DFT results

wurtzite GaN [P63mc], Ta on Ga's site, net spin 0 μB at charge +2 and 1 μB at charge +1
functional: DD-r2SCAN
double donor level (2+/+) above Ev: 3.16 eV
double donor level (2+/+) below Ec: 0.53 eV

tellurobismuthite (bismuth telluride), Cr-for-Bi substitution (Cr(Bi))
functional: r2SCAN+rVV10 with HSE06 band edges
remark: spin-orbit coupling matters here, and is left out; less sure for a partly filled d or f shell; a charge may not be stable; this method missed its lab check
acceptor level (0/-) above Ev: 0.81 eV
acceptor level (0/-) below Ec: 0.03 eV

ferroelectric LiNbO3 [R3c], Cu on Li's site
functional: r2SCAN with HSE06 band edges
remark: less sure for a partly filled d or f shell; the carriers may be the host's own; a charge may not be stable; the host's gap is unsure; this method missed its lab check
transition level (4+/3+) above Ev: 0.69 eV
transition level (4+/3+) below Ec: 4.34 eV
triple donor level (3+/2+) above Ev: 0.83 eV
triple donor level (3+/2+) below Ec: 4.20 eV

Mn on W's site in free-standing monolayer 2H-WSe2
functional: dielectric-dependent range-separated hybrid r2SCAN
remark: such values missed their lab check
double acceptor level (-/2-) above Ev: 2.60 eV
double acceptor level (-/2-) below Ec: -0.02 eV
position of the -1/-2 defect transition level relative to E_vac: -3.17 eV

quartz (silica) [#154], Ir-for-Si substitution (Ir(Si)), M_tot = 1 μ_B at q = +2, M_tot = 0 μ_B at q = +1
functional: DFT (r2SCAN)
remark: one charge would lose its carrier to a band; this method missed its lab check
double donor level (2+/+) above Ev: -0.31 eV
double donor level (2+/+) below Ec: 6.92 eV

HZO (HfZrO4) [#4], P in an interstitial position (P(i)), ordered alloy
functional: DD-RSH-CAM
remark: a lower state may be missing; this method missed its lab check
transition level (3+/+) above Ev: 4.22 eV
transition level (3+/+) below Ec: 2.53 eV
transition level (+/-) above Ev: 4.47 eV
transition level (+/-) below Ec: 2.27 eV

sinoite (disilicon dinitride oxide), O-site vacancy (V(O)), ground-state configuration in each charge state
functional: hybrid DFT (HSE06)
remark: not checked against measurements
acceptor level (0/-) above Ev: 5.72 eV
rate of change with pressure of ET − EV for the (0/-1) level: 22 meV/GPa
d[EC − ε(0/-1)]/dP: 36 meV/GPa

β-gallium oxide, Cu in an interstitial position (Cu(i))
functional: r2SCAN with HSE06 band edges
remark: a lower state may be missing; less sure for a partly filled d or f shell; the host's gap may be too narrow
double donor level (2+/+) above Ev: 1.29 eV
double donor level (2+/+) below Ec: 2.90 eV

zinc-blende GeSi [F-43m], Pd on Si's site
functional: hybrid DFT (HSE06)
remark: less sure for a partly filled d or f shell
acceptor level (0/-) above Ev: 0.76 eV
acceptor level (0/-) below Ec: 0.33 eV

cubic boron arsenide [#216], boron–arsenic divacancy (V(B)–V(As)), ground-state configuration in each charge state
functional: DFT (r2SCAN)
remark: one charge would lose its carrier to a band; not checked against measurements
donor level (+/0) above Ev: -0.11 eV
rate of change with pressure of ET − EV for the (+1/0) level: -31 meV/GPa
d[EC − ε(+1/0)]/dP: 24 meV/GPa

P_S in free-standing monolayer 1T-HfS2
functional: hybrid DFT (HSE06)
remark: such values missed their lab check
transition level (+/-) above Ev: 0.82 eV
transition level (+/-) below Ec: 1.37 eV
position of the +1/-1 defect transition level relative to E_vac: -6.24 eV

C on B's site beside C on N's site in free-standing monolayer h-BN
functional: dielectric-dependent range-separated hybrid r2SCAN
remark: such values missed their lab check
donor level (+/0) above Ev: 1.16 eV
position of the +1/0 defect transition level relative to E_vac: -6.68 eV
acceptor level (0/-) above Ev: 7.26 eV
position of the 0/-1 defect transition level relative to E_vac: -0.58 eV

monoclinic zirconia [#14], Ag-for-Zr substitution (Ag(Zr)), ground-state configuration in each charge state
functional: hybrid DFT (HSE06)
remark: not checked against measurements
double acceptor level (-/2-) above Ev: 2.07 eV
rate of change with pressure of ET − EV for the (-1/-2) level: 20 meV/GPa
d[EC − ε(-1/-2)]/dP: -23 meV/GPa

m-hafnium oxide, S-for-O substitution (S(O)), O site in a shell of 3 Hf, mean radius 2.08 Å, charge states +1 and 0 with net moments of 1 μB and 0 μB respectively
functional: hybrid DFT (HSE06)
remark: it has rearranged away from the named sites; one charge is never the lowest (negative U)
donor level (+/0) above Ev: 1.55 eV
donor level (+/0) below Ec: 4.17 eV

Cr_Zr in free-standing monolayer 1T-ZrS2
functional: r2SCAN+rVV10 + SOC
remark: depends on the cell's size; one charge is never the lowest in HSE06 (negative U); such values missed their lab check
donor level (+/0) above Ev: -0.10 eV
donor level (+/0) below Ec: 1.59 eV
position of the +1/0 defect transition level relative to E_vac: -6.86 eV

3C-silicon carbide [#216], Sr-for-Si substitution (Sr(Si))
functional: DD-RSH-CAM
remark: a charge may not be stable
double acceptor level (-/2-) above Ev: 2.25 eV
double acceptor level (-/2-) below Ec: 0.20 eV

interstitial O in amorphous In-Ga-Zn-O with an In:Ga:Zn atomic ratio of 2:3:1, site forming a peroxide in charge state 0, one O bonded to two In (2.13 and 2.19 Å), the other to Ga (2.00 Å) and Zn (2.01 Å)
functional: hybrid DFT (HSE06)
remark: a learned potential made the glass; not checked against measurements, and a related check on crystals missed; one site in one model
transition level (0/2-) above Ev: 1.83 eV

Hf_Se in free-standing monolayer 1T-HfSe2
functional: r2SCAN+rVV10
remark: such values missed their lab check
double donor level (2+/+) above Ev: 0.34 eV
double donor level (2+/+) below Ec: 0.61 eV
position of the +2/+1 defect transition level relative to E_vac: -5.55 eV
double acceptor level (-/2-) above Ev: 1.40 eV
double acceptor level (-/2-) below Ec: -0.45 eV
position of the -1/-2 defect transition level relative to E_vac: -4.50 eV

silicon (Si), Fe on a lattice site (Fe(Si)), M_tot = 3 μ_B at q = +1, M_tot = 4 μ_B at q = 0
functional: DD-r2SCAN
remark: the spin is unsure
donor level (+/0) above Ev: 0.13 eV
donor level (+/0) below Ec: 1.02 eV
lab value: Si (Fd-3m): defect level above the valence band = 0.39 eV (for Fe, donor), defect level below the conduction band = 0.7 eV (for Fe, donor)

Al7BN8 [#8], Ta-for-B substitution (Ta(B)), ordered alloy
functional: G0W0 from r2SCAN + r2SCAN relaxation energies
remark: spin-orbit coupling matters here, and is left out; less sure for a partly filled d or f shell; the host's gap may be too narrow; not converged with the cell's size; not checked against measurements
double donor level (2+/+) above Ev: 3.35 eV

α-aluminum fluoride, Co-for-Al substitution (Co(Al))
functional: DD-RSH-CAM
remark: less sure for a partly filled d or f shell; the host's gap may be too wide; this method missed its lab check
acceptor level (0/-) above Ev: 8.42 eV
acceptor level (0/-) below Ec: 7.10 eV

indium nitride (InN), Zr-for-In substitution (Zr(In))
functional: DD-RSH-CAM + a hydrogenic model with r2SCAN's band mass
remark: an unsure finite-size correction; less sure for a partly filled d or f shell; this method missed its lab check
donor level (+/0) above Ev: 0.68 eV
donor level (+/0) below Ec: 0.00 eV

carbon (C) [#227], Cd on a lattice site (Cd(C)), ground-state configuration in each charge state
functional: DFT (r2SCAN)
donor level (+/0) above Ev: 1.19 eV
rate of change with pressure of ET − EV for the (+1/0) level: 2 meV/GPa
d[EC − ε(+1/0)]/dP: 3 meV/GPa

wurtzite beryllium oxide [#186], In-for-Be substitution (In(Be))
functional: DD-RSH-CAM
remark: the host's gap may be too wide; this method missed its lab check
transition level (-/3-) above Ev: 10.43 eV
transition level (-/3-) below Ec: 1.25 eV